First-principles data

Y4Se3SCl4 (No. 42) / HSE06+D3 / highest phonon frequency at q = 0 for the cell used in the calculation 278.3 cm-1 / mixing energy relative to YSCl and YSeCl in the Pmmn structure 3.616 meV atom⁻¹
Ti3NbN4 (I4/mmm) / PBEsol / K0 310 GPa